Calculated properties

Q: What does ωB97M-V/SMD//B3LYP-D4 with no outer waters give for the aqueous conversion of [Ce(C3H2O4)2(H2O)4] (square antiprismatic, singlet, ligand bound by 4 carboxyl O) to [Ce(C3H2O4)2(H2O)5] (tricapped trigonal prismatic, singlet, ligand bound by 4 carboxyl O) (balanced by liquid water; ligand, in any protonation state: malonate) (remark: not checked against measurements)?
A: The Gibbs energy change under standard-state conditions at 25 °C is 14.8 kJ/mol.

Task: estimate the LAK on r²SCAN geometries result for a Ga atom (bonded to 5 O; 3.83 Å from the defect) at an O vacancy with one H 2.3 Å away (charge -1; as H on metal; the missing O was bonded to 1 In and 3 Ga; the metals nearest to the vacant site are Ga at 1.6 Å, Ga at 1.7 Å, Ga at 2.3 Å, In at 2.7 Å and Ga at 3.3 Å) in amorphous In-Ga-O with In:Ga = 1:2 (remark: such values missed their lab check; a learned potential made the glass; metals trap two of the electrons, and in HSE06 such forms are almost never as stable as charge +1; the sign means little, as η is near 1).
Answer: ⁷¹Ga quadrupole coupling C_Q (eQV_zz/h) -16.6 MHz

Q: What does ωB97M-V/C-PCM//B3LYP-D4 give for the aqueous cleavage of the Si-F bond of Si(SiH3)3-F (a cluster model of silicon after a halogen's etch) by HO2⁻ (keeping its O-O bond) (3 additional explicit H₂O, etchant at 1 mol L⁻¹, associative reaction path) (remark: this method missed its lab check; another of the molecules may react from a side branch more easily)?
A: The maximum Gibbs energy rise from the reactants or any minimum to a later transition state at 25 °C is 39.3 kJ/mol and the log10 of the Eyring rate constant per bond (s⁻¹) at 25 °C and 1 M etchant is 5.9.

Task: estimate the HSE06-D3(BJ)//r²SCAN+rVV10 result for the etch step *AsH2 + *AsH → *As + AsH3(g) (AsH3 forming from AsH2 and a neighbouring AsH; once the site has reacted with 3 HBr) on clean InAs(110) (cell area 1.57 nm²) (remark: not checked against measurements; the initial surface may have a lower form).
Answer: reaction energy with the separated products as the final state 0.99 eV and energy of reaction to the adsorbed products, desorption energy not included 0.92 eV

Task: estimate the r²SCAN result for a Ga atom (bonded to 4 O; 3.00 Å from the defect) at an O vacancy with one H 3.2 Å away (charge -1; as H on metal; the missing O was bonded to 3 Ga; the metals nearest to the vacant site are Ga at 1.6 Å, In at 1.8 Å, Ga at 2.1 Å, Ga at 3.1 Å and Ga at 3.4 Å) in amorphous In-Ga-O with In:Ga = 1:5 (remark: such values missed their lab check; a learned potential made the glass; metals trap two of the electrons, and in HSE06 such forms are almost never as stable as charge +1).
Answer: ⁷¹Ga quadrupole coupling C_Q (eQV_zz/h) -19.6 MHz and EFG asymmetry parameter η 0.37

Q: What does binary-encounter-Bethe (BEB) theory on Hartree-Fock orbitals with an ωB97M-V threshold give for gaseous FeCl2(CO)3 (name: tricarbonyldichloroiron) (remark: not checked against measurements; a ground state's spin is unsure)?
A: The Maxwellian EII rate coefficient at kT_e = 2 eV is 2.5e-16 m³/s and the Maxwellian EII rate coefficient at kT_e = 3 eV is 2.4e-15 m³/s.

Q: What does r²SCAN+rVV10//rev-vdW-DF2 give for the reaction Ru(EtCp)(dmpd)* + O* → Ru(dmpd)* + cyclo[C(CH2CH3)(O)CHCHCHCH]* on Ru(10-15) precovered with 5.9 O per nm² (1.69 nm² cell, dmpd: 2,4-dimethylpentadienyl) (remark: the same calculation in rev-vdW-DF2 missed its lab check on clean surfaces' barriers; the layer rearranges into a higher form than its reference, and a lower one may exist; the barrier may be far too high, as the path may not begin at the reactant's lowest pose; the search may have missed a lower arrangement of the layer; the barrier may be too low, as DFT didn't follow the whole path; DFT didn't follow the whole path; the saddle is mainly another motion than the bond's breaking)?
A: The ETS − EIS, with the reactants adsorbed separately as the initial state is 3.56 eV.

Task: estimate the rev-vdW-DF2 result for an ordered monolayer of the thiol C11H24OS (R-SH → RS* + ½ H2, R = 11-hydroxyundecyl) on clean Au(111) (molecules packed at 3.92 per nm², 2 to a cell) (remark: this kind of calculation missed its lab check; without the metal adatoms that real thiolates bind; such changes were mostly too negative; without the herringbone reconstruction).
Answer: work function shift ΔΦ on coating -1.19 eV

Q: What does GGA-PBEsol give for the clean GaN(10-10) surface with an adsorbed Re_2 cluster (most favorable adsorption geometry found, cluster unreacted with the surface) (remark: the same calculation in r2SCAN+rVV10 missed its lab check; rests on an intact structure that is metastable against reacting with the surface)?
A: The −E_form per atom of the adsorbed cluster, relative to isolated adatoms (positive = stable) is 1.12 eV, the E_detach (one atom to an isolated adatom) is 2.23 eV, the energy per atom relative to the bulk metal is 3.67 eV and the Eb/n relative to isolated gas-phase atoms (positive = bound) is 5.12 eV.

Q: What does BEEF-vdW on rev-vdW-DF2 geometries give for an ordered monolayer of the thiol C12H10S (R-SH → RS* + ½ H2, R = biphenyl-4-yl) on clean Al(111) (molecules packed at 4.84 per nm², 2 to a cell) (remark: not checked against measurements; a thicker slab binds a little more weakly)?
A: The energy change per molecule on reaction of the gas with the uncoated surface (negative if energy is released) is -1.13 eV.

Task: estimate the r²SCAN molecular dynamics result for the recoil ejection of O from the surface of bare bixbyite In2O3(111) (kick along the outward normal to the O atom, which has 4 O-In bonds to the surface and lies 1.36 Å below the highest atom, 1.78 nm² cell at 0 K, one trajectory after a recoil of 7.58 eV).
Answer: F_restoring on O at t = 5.68 fs 1.28 eV/Å, F_restoring on O at t = 11.63 fs 2.87 eV/Å, F_restoring on O at t = 17.13 fs 3.83 eV/Å, F_restoring on O at t = 25.12 fs 3.16 eV/Å, F_restoring on O at t = 35.67 fs 1.34 eV/Å and F_restoring on O at t = 48.65 fs 0.85 eV/Å

Q: What does r²SCAN + T-matrix give for a Cl(i) center in cubic C [Fd-3m] (charge state +1) (remark: not checked against measurements)?
A: The minimum resonant phonon-scattering frequency, sharp or broad, from the phase shifts δ(ω) is 5.6 THz.

Task: estimate the rev-vdW-DF2 result for the band of the Si-O stretch of OH bonded to Al and Si (one mode per cell) at the reacting site after the step O-SiMe3* + AlMe3 → O-AlMe2* + SiMe4 (earlier: SiMe3(NMe2) binds at O-H and loses NMe2 as HNMe2) on hydroxylated (101) face of α-cristobalite SiO2 with 4.9 OH nm⁻² present as single silanols (simulation cell of 1.6 nm²) (remark: the product may have lower forms).
Answer: average length of the stretching bonds 1.697 Å

Q: What does r²SCAN-D4//ωB97X-D3(BJ) give for the gas-phase protolysis AlFI2 + HI → AlI3 + HF (remark: the same calculation in ωB97M-V missed its lab check on activation energies; the saddle lies below the separated products)?
A: The H(TS) − H(separated reactants) at 298 K on the singlet (S = 0) surface is -9.4 kJ/mol.

Q: What does r²SCAN give for B on Zn's site in zinc-blende ZnTe (charge +1)?
A: The B-Te bond length (4 nearest Te atoms) is 2.35 Å and the B–Te stretching force constant for the 4 nearest Te neighbors is 3.4 eV/Å².

Q: What does ωB97X-D3(BJ) give for the transition state of the gas-phase insertion Ti(CH3)2Cp2 + SiCl2 → Ti(SiCl2CH3)(CH3)Cp2 (singlet-state reaction)?
A: The length of the breaking Ti–C bond is 2.16 Å, the MBO of the breaking Ti–C bond is 1.05, the interatomic distance R(Ti-Si) of the incipient bond is 3.89 Å, the MBO(Ti···Si) for the bond being formed is 0.08, the interatomic distance R(Si-C) of the incipient bond is 3.14 Å and the MBO(Si···C) for the bond being formed is 0.08.

Q: What does HSE06//r²SCAN+rVV10 give for the removal of one surface atom as GaCl3(g) on reconstruction of the clean β-phase Ga2O3 (010) face, after HCl adsorption (10.2 molecules nm⁻²) (cell area 1.37 nm²) (remark: not checked against measurements; a rebuilt layer, which a real surface needn't reach; an upper bound)?
A: The ΔE_rem (minimum over sites found, any ligands supplied by the surface) is 0.48 eV.

Task: estimate the r²SCAN with a full core hole result for an O atom (of a hydroxyl; neighbours Ga at 1.88 Å (which has 4 O), Zn at 2.09 Å (4 O), Zn at 2.39 Å (4 O); H at 0.974 Å; 0.97 Å from the defect) at interstitial H (charge +1; as a hydroxyl; nearest metals Zn at 2.6 Å, Ga at 2.6 Å, Zn at 2.7 Å, In at 2.8 Å and In at 3.2 Å) in a-InGaZnO4 model prepared by cooling at 3 K/ps (broadened by 1 eV, energy scale aligned to the experimental peak of ZnO) (remark: such values missed their lab check; a learned potential made the glass; includes a lasting rearrangement of the glass).
Answer: rising-edge energy at 0.25 Mb in the O K-edge absorption spectrum 533.89 eV, centre of gravity of the oxygen K-edge X-ray absorption spectrum over 528–548 eV 539.44 eV, photon energy of the 1st of 2 absorption maxima at the oxygen K edge 536.1 eV and photon energy of O K-edge absorption peak 2 of 2 540.7 eV

Q: What does TASK on r²SCAN geometries give for GaN (space group P63mc) doped with 2.7×10²¹ cm⁻³ Ti (6.25% of the Ga sublattice) (periodic charge-neutral dopants, lattice of the undoped crystal from r2SCAN, site point group m, no spin-orbit coupling) (remark: not checked against measurements; another form is close in energy, and other methods may prefer it; dopant states pin the Fermi level, so the carrier count is an estimate)?
A: The EF relative to the CB edge (undoped host, rigid bands, equal number of added electrons) is 0.462 eV and the D(EF) for rigid bands of the pure host at matched electron density is 6.2e+20 per eV per cm³.

Task: estimate the GGA-PBEsol result for diffusion of the pair of substitutional As and a vacancy on Si sites along the Σ5 (310)[001] symmetric tilt grain boundary in fluorite NiSi2 (remark: not checked against measurements).
Answer: E_seg relative to the same defect in bulk NiSi2 (negative = bound) -0.37 eV

Task: estimate the r²SCAN result for cubic Ni [Fm-3m] (under (110)[001] shear, all other stress components relaxed) (remark: not checked against measurements; in PBEsol an instability sets in before the peak).
Answer: engineering shear strain γ at the ideal shear strength 31.5 %

Q: What does HSE06+rVV10 on r²SCAN+rVV10 geometries give for one Re atom on free-standing monolayer 1T-TiS2 with two S vacancies, one in each face and as close as they can be (remark: not checked against measurements; the empty opening is metastable; assumes that the spin changes freely; a lower state that displaces an atom of the sheet isn't counted)?
A: The energy barrier for passing through the monolayer from its lowest-energy site is 1.47 eV.

Task: estimate the GGA-PBEsol result for the band of the symmetric C-H stretch of CH3 bonded to Si (one mode per cell) at the reacting site before the step F* + SiMe3* → SiMe3F (earlier: SiMe3F dissociates at its bond to F) on bare Mo(110) (1.1 nm² cell).
Answer: average length of the stretching bonds 1.104 Å

Q: What does rev-vdW-DF2 give for the reaction Co(EtCp)2* → Co(cyclo[C(CHCH3)CHCHCHCH])(EtCp)* + H* on Si-terminated CoSi2(111) precovered with 4.0 CH3 per nm² (A = 1.49 nm²)?
A: The carbon-hydrogen distance in the activated complex (bond being broken) is 1.76 Å, the abs(ν_imag) at the TS, rigid slab is 654 1/cm, the net QTAIM charge on the adsorbate in the transition state is 0.12 e and the ZPE correction to the forward barrier is -0.22 eV.

Task: estimate the harmonic transition-state theory on RPBE//rev-vdW-DF2 result for SiBr3N(CH3)2(ads) → SiBr2N(CH3)2(ads) + Br(ads) on C54-TiSi2(131) (Si/Ti termination, a < b < c) (remark: no saddle was found on the path).
Answer: log10 of the forward rate constant in s⁻¹ at 200 °C 8.5, log10 of the forward rate constant in s⁻¹ at 300 °C 9.2, log10 of the forward rate constant in s⁻¹ at 400 °C 9.8 and log10 of the reaction probability per incident gas molecule at 300 °C -8.8

Task: estimate the PBEsol + harmonic transition-state theory on rescaled RPBE geometries and vibrations result for S(i) migration in hexagonal Co [P63/mmc] (FM, fastest axis, in the (001) plane, p_H2S = p_H2 = 1 bar, dilute approx., compound phases excluded) (remark: not checked against measurements).
Answer: log₁₀ of the permeability Φ (atoms m⁻¹ s⁻¹) at 100 °C -20.2, log₁₀ of the permeability Φ (atoms m⁻¹ s⁻¹) at 400 °C -2.0 and log₁₀ of the permeability Φ (atoms m⁻¹ s⁻¹) at 800 °C 6.5

Task: estimate the PBE0-D3(BJ)//ωB97X-D3(BJ) result for the gas-phase dissociative electron attachment e⁻ + MoCl5(thf) → MoCl5⁻ + THF (thf: tetrahydrofuran) (remark: not checked against measurements).
Answer: thermochemical threshold at 0 K -3.26 eV

Task: estimate the r²SCAN on r²SCAN+rVV10 geometries result for a surface Rh atom (bonded to 9 Rh, and to C of the adsorbate; 0.1 Å above the adsorbate-free surface's top heavy atom) beside reacted RuCp2 (split into C5H5Ru (on Rh) and C5H5 (on Rh)) on clean Rh(111) (adsorbed at an areal density of 1.01/nm²) (remark: other products may be lower).
Answer: ground-state QTAIM charge of Rh 0.07 e and q_Bader(Rh) with the core hole (hole charge included) -0.07 e

Q: What does harmonic transition-state theory on RPBE//rev-vdW-DF2 give for the reaction HfCp2(NH)* → HfCp2N* + H* on Hf/N-terminated HfN(100) (remark: an adsorbate's ring lies on the surface, and has nearly left its metal)?
A: The log10 of the forward rate constant in s⁻¹ at 200 °C is -6.2, the log10 of the forward rate constant in s⁻¹ at 300 °C is -2.9, the log10 of the forward rate constant in s⁻¹ at 400 °C is -0.6 and the log10 of the backward rate constant in site⁻¹ s⁻¹ at 300 °C and unit coverages is -2.4.

Q: What does r²SCAN ΔSCF on r²SCAN+rVV10 geometries give for an Al atom (bonded to 3 Cl, and to 2 O of the surface) of intact adsorbed AlCl3 on clean m-HfO2(001) (adsorbed at an areal density of 0.95/nm²) (remark: not checked against measurements; the surface is metastable, as it has a lower form; at best metastable, as a reacted form is lower)?
A: The ΔBE(Al 2p3/2) vs. gas-phase AlCl3 (reference Al bonded to 3 Cl) is -2.82 eV, the initial-state component of the Al 2p3/2 binding energy shift with respect to Al coordinated by 3 Cl atoms in gaseous AlCl3 is -1.47 eV and the final-state term of ΔBE(Al 2p3/2) vs. gas-phase AlCl3 (reference Al bonded to 3 Cl) is -1.35 eV.

Task: estimate the r²SCAN+rVV10 result for WF6 adsorbate on an AlN(10-10) slab whose top Al each carry one F and whose top N each carry one H (1.08 intact molecules per nm²).
Answer: nearest nonbonded approach of adsorbate W to surface H 3.29 Å and largest change in tungsten-fluorine bond length on adsorption 0.020 Å

Task: estimate the r²SCAN+rVV10 result for polar orthorhombic Hf0.5Zr0.5O2 (space group Pca2_1) with 3.12% of the cations replaced by Ga and 1.56% of the anions replaced by F (0 GPa, Zr16Hf15GaO63F quasirandom supercell, single configuration).
Answer: average Born effective charge of Ga 3.57 e, average Born effective charge of Hf 5.23 e, average Born effective charge of Zr 5.32 e, average Born effective charge of O -2.63 e and average Born effective charge of F -1.57 e